First-principles data

trigonal V2N (divanadium nitride) (P-31m), interstitial tin (Sn(i)) diffusion by r²SCAN (remark: not checked against measurements) → migration barrier within the (001) plane 2.43 eV, Em (3D), upper bound 3.38 eV, formation energy of the highest transition state for Sn migration, referenced to bulk Sn 9.74 eV
cubic diindium trioxide, rhodium replacing indium (RhIn), on the In site with 6 O neighbours at a mean 2.18 Å, net spin 1 μB at charge +1 and 0 μB at charge 0 by r²SCAN (remark: such energies were too low in their lab check) → Eem for electron capture at q = +1 (vertical, if radiative) 0.11 eV, optical ionization energy (vertical) for electron detrapping from charge 0 1.26 eV